Computed values

Co1 Ga4 Pt1 Sc2 [Amm2, #38] was studied in r2SCAN meta-GGA, where its Fermi-level DOS including spin-orbit effects equals 0.52 per eV per atom.